Calculations on B in the Σ = 5 (310) symmetric tilt boundary of fcc Cu, tilt axis [001] (1.24 solute atoms/nm²) with RPBE (remark: the same calculation in r2SCAN missed its lab check) yield a most negative segregation energy among the sites, from the most stable site in bulk Cu (negative = attractive) of -1.30 eV.
With RPBE on rescaled r²SCAN geometries, we obtain for a freestanding 3.13 nm thick membrane with (001) surface orientation, made of MoSi2 (molybdenum disilicide) (#139) (slab of 24 atomic layers cleaved to leave Si 1.29 Å above the underlying Mo plane on each face) (remark: this method missed its lab check on elements' work functions) a work function Φ of 4.42 eV.
Calculations on the reaction AlH(CH3)2* → Al(CH3)2* + H* on Al-terminated θ-CuAl2(001) precovered with 2.2 acac per nm² (1.83 nm² cell, acac: acetylacetonate) with harmonic transition-state theory on optB88-vdW//rev-vdW-DF2 (remark: the same calculation in rev-vdW-DF2 missed its lab check on clean surfaces' barriers; the surface itself rearranges; the layer rearranges into a lower form than its reference; the layer has a lower arrangement that the search missed; counts from the reactant's rearranged layer) yield a 200 °C forward rate constant, log10(k/s⁻¹) of 8.3, a 300 °C forward rate constant, log10(k/s⁻¹) of 9.3 and a 400 °C forward rate constant, log10(k/s⁻¹) of 9.9.
Calculations on the point defect Co_Si in c-silicon (+1 charge state, excluding phonon scattering by free carriers) with HSE06 (partly with r²SCAN force constants) + T-matrix and Boltzmann transport (remark: the same calculation in r2SCAN missed its lab check on dopants that give free carriers; from a small supercell, whose images affect the defect strongly) yield a defect concentration giving ΔκL/κL,0 = −10% at room temperature of 6.5e+18 per cm³ and a defect concentration giving ΔκL/κL,0 = −50% at room temperature of 1.3e+20 per cm³.
With r²SCAN-D4/SMD//B3LYP-D4, we obtain for the GeH(GeH3)(SiH3)-SiH3 + CH3C(O)OOH reaction in water (Ge-Si bond oxidation, cluster model of SiGe) (3 extra explicit waters, c(etchant) = 1 mol/L, oxidation in one step) (remark: this method missed its lab check) a relative Gibbs energy of the pre-reactive complex (25 °C, separated reactants as zero) of 22.3 kJ/mol, a Gibbs energy of the transition state relative to the separated reactants (Ge-O forms, Si-O forms, Ge-Si breaks, O-O breaks and H transfer, 25 °C) of 70.5 kJ/mol and a Gibbs energy ΔG of the post-reactive complex relative to the reactants at infinite separation (25 °C) of -381.0 kJ/mol.
With r²SCAN ΔSCF on r²SCAN+rVV10 geometries, we obtain for a Ru atom (bonded to 4 O) of intact adsorbed RuO4 on Mo(110)-(2×1) with 0.5 ML of O in threefold hollow sites (coverage = 0.89/nm2) (remark: its lab check passed, but had no case like this; partly dissociated, with a bond stretched by over 18%; its calibration, in a metal, may not carry over; at best metastable, as a reacted form is lower; a bond of the surface opens; less sure for a transition metal in a compound) a Ru 3d5/2 core-level binding energy relative to EF (calibrated against one experimental peak) of 281.36 eV.
With r²SCAN on HSE06 geometries, we obtain for the point defect Zn_Ga in InGaZnO4 (IGZO) (#10) (Ga and Zn ordered in rows, charge 0, spin 1/2, about Cs symmetry, nucleus: O with 3 Zn at 1.98 to 1.99 Å and 1 Ga at 2.00 Å, 2.62 Å from the atom with the most spin) an eQV_zz/h at the ¹⁷O nucleus of -2.20 MHz and a ∫(ρ↑ − ρ↓) dV over the atom's Voronoi cell of 0.096 electrons.
With r²SCAN, we obtain for substitutional ruthenium on an tantalum site in a-Ir45Ta55 (averaged over sites) (remark: not checked against measurements; a learned potential made the glass; only 2 sites gave a value; sites were chosen for an easy hop of the host's atom) an impurity–vacancy binding energy with a neighboring V_Ta (positive values mean attraction) of -0.85 eV and an Em into a neighbouring V_Ta of 0.75 eV.
With r²SCAN-D4//ωB97X-D3(BJ), we obtain for the Br⁻ + WBr5⁺ ion-pair channel of gas-phase WBr6 under electron impact (remark: not checked against measurements) a reaction threshold energy from thermochemistry at 0 K of 6.39 eV.
Calculations on Fe on Sc's site in ScAl7N8 (Cm) (an ordered alloy) with r²SCAN with HSE06 band edges (remark: this method missed its lab check on levels) yield a zero-phonon line (ZPL) for hole capture at q = -1 of 3.92 eV, a reorganisation energy λ for hole capture by a centre of charge -1 of 0.60 eV, an avg. phonon energy (h⁺ capture at q = -1) of 85 meV, a lower bound on the HR factor for hole capture at charge -1 of 7.0, a classical barrier ΔEb for non-radiative hole capture in the -1 charge state of 4.62 eV and a PL FWHM (300 K, hole capture, initial charge -1) of 0.55 eV.
With r²SCAN, we obtain for interstitial Ge in amorphous Si3N4 (net charge +2, mean of per-cell minimum-energy sites) (remark: a learned potential made the glass; the guest binds to a flaw of the glass in some cells) a Ge Bader charge of 1.12 e and a total magnetization of 0 μB.
Calculations on the reaction O-H* + SiMe2(NMe2)2 → O-SiMe2(NMe2)* + HNMe2 (SiMe2(NMe2)2 = bis(dimethylamino)dimethylsilane) on a-Al2O3 with an OH site density of 7.2 sites/nm² (1.11 nm² of surface per supercell) with r²SCAN+rVV10 (remark: one patch of a glass that a learned potential made; the slab has a lower form) yield a d_Si-O (new bond, product state) of 1.65 Å.
With ωB97X-D3(BJ), we obtain for gaseous HfCl2Br2⁺ (doublet, cation of: dibromodichlorohafnium) a Hirshfeld charge on Hf of 0.77 e, a Hirshfeld charge per Cl atom of -0.06 e, a Hirshfeld charge per Br atom of 0.17 e, a Hirshfeld ρs(Hf) of -0.01, a Hirshfeld spin population on each Cl atom of 0.00 and a Hirshfeld spin population on each Br atom of 0.50.
Calculations on Si on N's site in wurtzite GaN (P63mc) with DD-RSH-CAM yield a Si–Ga nearest-neighbour bond length for charge 0 of 2.22 Å, a Si dopant offset from the lattice site at q = 0 of 0.09 Å, a Si–Ga nearest-neighbour bond length for charge -1 of 2.18 Å and a Si dopant offset from the lattice site at q = -1 of 0.05 Å.
Calculations on the reaction [C2H5O]* + MoCl5 → Cl* + [C2H5O]MoCl4 at a full inhibitor layer of ethanol (bound by EtOH + OH* → C2H5O* + H2O; 5.9 per nm²) on a-HfO2 with an OH site density of 6.7 sites/nm² (1.19 nm² periodic slab, gas held at 10 Pa) with transition-state theory on r²SCAN+rVV10 (remark: not checked against measurements; an unconfirmed saddle; one patch of a glass that a learned potential made; with estimated vibrations) yield a log10(A / s⁻¹) for the reaction from the adsorbed state at 400 °C of 10.8 and a log10 of the first-order rate constant for reaction of the adsorbed species, in s⁻¹, at 400 °C of 2.9.
Calculations on Al/Rh-terminated RhAl(110) with O in a subsurface interstitial position (O adlayer at 5.3 at./nm² (4 at./cell), most weakly held atom buried at its energetically preferred site 2.15–4.3 Å down, rest of the layer still on the surface) with rev-vdW-DF2 yield a signed vertical distance of O above the clean slab's top atoms of -3.13 Å, a minimum O–Al interatomic distance of 1.81 Å, a minimum O–Rh interatomic distance of 2.05 Å, a d(O–O) to the nearest other atom of the adlayer of 4.81 Å and a Bader charge of the oxygen atom of -1.45 e.
With r²SCAN ΔSCF on r²SCAN+rVV10 geometries, we obtain for an O atom (in ClMoO2; bonded to Mo; one of 2 alike) of the adsorbed product of the step Ge-H* + MoO2Cl2 → Ge-MoO2Cl* + HCl on germanium (100) surface in the 2×1 reconstruction with one hydrogen atom bonded to each dimer atom (coverage = 0.78/nm2) (remark: its lab check passed, but had no case like this; the product may have lower forms; less sure, as electrons probably drifted into a level that the hole pulls down) an O 1s binding energy (referenced to the vacuum level of the adsorbate-free surface, calibrated to one measured line) of 535.02 eV.
With LAK on r²SCAN geometries, we obtain for an O atom (neighbours Ga at 1.89 Å (which has 4 O), Ga at 1.94 Å (4 O), Zn at 2.01 Å (4 O); 2.6 Å from the defect) at an O vacancy holding one H (charge 0; as H on metal; the missing O was bonded to 3 Ga; nearest metals Ga at 1.6 Å, Ga at 1.7 Å, Ga at 1.9 Å, Zn at 3.2 Å and Ga at 3.3 Å) in amorphous GaZnO_x (Ga/Zn = 5/1) (remark: not checked against measurements; a learned potential made the glass; this form is never the stable one in HSE06) a contact hyperfine parameter for O-17 of -193 MHz, an oxygen-17 principal hyperfine parameter A of smallest magnitude of -177 MHz, a ¹⁷O hyperfine principal value (intermediate in magnitude) of -177 MHz and a ¹⁷O hyperfine coupling Azz (largest-magnitude principal value) of -225 MHz.
Calculations on the first transition state in the aqueous cleavage of the Si-H bond of SiH(SiH3)2-H (a cluster model of silicon) by H2F3⁻ (3 further explicit waters, etchant at 1 mol/L, associative path; at this point: Si-F forms and 2 H transfers) with B3LYP-D4/C-PCM yield a Si–H distance to the leaving group of 1.485 Å, a magnitude of the imaginary vibrational frequency of 136 cm-1, an interatomic distance r(Si-F) for the developing bond of 2.124 Å and an angle of the bond being formed to the leaving-group bond of 82 degrees.
With PBEsol, we obtain for a single copper adatom on Ta(110) whose surface layer is a quarter Au (remark: the same calculation in r2SCAN+rVV10 missed its lab check on metal adatoms; the added element's arrangement is assumed) an E_ads (vs. isolated atom, negative = bound) of -3.736 eV.
Calculations on an O dangling bond (backed by two Hf) with Cl in place of the O near the interface of amorphous HfO2 on monolayer WSe2 (1.5 Å into the amorphous HfO2 from interface 1) with r²SCAN+rVV10 (remark: one site in one model; shallow levels aren't counted) yield a stable net charge for a Fermi energy anywhere between the band edges of the WSe2 monolayer of 0.00 e.
Calculations on C at the Ru(0001)/Ta-terminated WC-type TaN(0001) coincidence interface (most stable interstitial site, 1.01 nm² per solute atom, 16:13 coincidence of surface unit cells, 13.9° in-plane rotation, strain in TaN of 2.2% and 2.2%) with r²SCAN (remark: not checked against measurements; an idealized interface, with no sites tried inside the TaN) yield an energy change on moving the solute from an interstitial site in bulk Ru to the segregation site of -2.35 eV.
With r²SCAN+rVV10, we obtain for the band of the symmetric C-H stretch of CH3 bonded to Si (one mode per cell) at the reacting site after the step N-H* + SiMe2(NMe2)2 → N-SiMe(NMe2)2* + CH4 on β-Si3N4(0001) with 6.0 NH2 and 6.0 NH per nm² (1.5 nm² cell) (remark: such values missed their lab check in r2SCAN+rVV10; the product may have lower forms) a harmonic frequency of 3005 cm-1, an anharmonic vibrational frequency in the Morse approximation of 2876 cm-1 and a harmonic frequency with H replaced by D of 2159 cm-1.
With harmonic transition-state theory on r²SCAN+rVV10//rev-vdW-DF2, we obtain for WBr₄* → WBr₃* + Br* on W(110) (remark: the same calculation in rev-vdW-DF2 missed its lab check on barriers; the barrier may be too low, as DFT didn't follow the whole path; a reactant or product has no intact minimum) a 200 °C forward rate constant, log10(k/s⁻¹) of 10.6, a 300 °C forward rate constant, log10(k/s⁻¹) of 10.9 and a 400 °C forward rate constant, log10(k/s⁻¹) of 11.2.
Calculations on the gas-phase reaction Lu(NMe2)3 → Lu(NMe2)2 + NMe2 with ωB97M-V//PBE0-D3(BJ) (remark: not checked against measurements) yield a bond-breaking enthalpy at 298 K of 341.0 kJ/mol, a Gibbs free energy of reaction at 298 K and 1 bar of 285 kJ/mol, a Gibbs free energy of reaction at 500 K and 1 bar of 246 kJ/mol and a Gibbs free energy of reaction at 700 K and 1 bar of 208 kJ/mol.
Calculations on the point defect Ti_i in Ti5Si3 (pentatitanium trisilicide) (#193) (forcing a single Si atom off its regular site) with RPBE + dilute-defect thermodynamics (remark: not checked against measurements) yield an effective energy of formation of the defect at low temperature, stoichiometric crystal of 2.52 eV.
Calculations on polar orthorhombic HfO2 (space group 29) with cation-site Sr at 3.12% and compensating O vacancies on 1.56% of the O sublattice ((001) layer under equibiaxial strain of 0%, one Hf31SrO63 special quasi-random cell, domain-wall-free polarization reversal through the tetragonal phase) with PBEsol (remark: the same calculation in r2SCAN+rVV10 missed its lab check; the tetragonal structure is distorted; real films switch at far lower fields) yield a forward-switching intrinsic Ec, from the steepest gradient of the energy–polarization path of 16.9 MV/cm and a backward-switching intrinsic Ec, from the steepest gradient of the energy–polarization path of 10.8 MV/cm.
With B2GP-PLYP-D3(BJ)//ωB97X-D3(BJ), we obtain for gaseous Ir(MeCp)(C4H6) (name: (butadiene)(methylcyclopentadienyl)iridium) (remark: not checked against measurements; the ion is at best metastable) an adiabatic electron affinity EA_ad (anion undergoes rearrangement) of -0.83 eV and an anion VDE (rearranged anion structure) of 1.29 eV.
With ωB97M-V/SMD//B3LYP-D4, we obtain for the intermediate in the aqueous cleavage of the Si-Ge bond of Si(SiH3)2(OH)-GeH3 (a cluster model of SiGe) by water (3 further explicit waters, in pure water, direct path with no adduct; at this point: with the bond broken and a new group on the center) an intrinsic atomic orbital partial charge on the central silicon atom of 1.02 e and an IAO-derived partial atomic charge on the Ge being displaced of -0.34 e.
With vdW-DF2, we obtain for MoO2Cl2 adsorbed on bare Pt(111) (coverage 0.94 per nm², intact) (remark: partly dissociated, with a bond stretched by over 18%) a min. d(Mo–Pt), adsorbate Mo to surface Pt of 2.63 Å.
With optB88-vdW//r²SCAN+rVV10, we obtain for the reaction [C2H3O2]* + HfCp2Me2 → Me* + [C2H3O2]Hf(C5H5)2Me (HfCp2Me2 = bis(cyclopentadienyl)dimethylhafnium) at a full inhibitor layer of acetic acid (bound by AcOH + OH* → C2H3O2* + H2O; 3.4 per nm²), less one molecule per cell, on amorphous SiO2 with 4.1 OH per nm² (1.45 nm² cell) (remark: not checked against measurements; one patch of a glass that a learned potential made; the slab has a lower form) a ΔEr for forming the adsorbed products from the non-interacting reactants of -2.22 eV and a reaction energy from the separated reactants to the separated products of -0.86 eV.
Calculations on the gas-phase dissociative ionization e⁻ + SiMe3F → SiMe3 + F⁺ + 2 e⁻ with r²SCAN-D4//ωB97X-D3(BJ) (remark: not checked against measurements) yield a reaction threshold energy from thermochemistry at 0 K of 24.24 eV.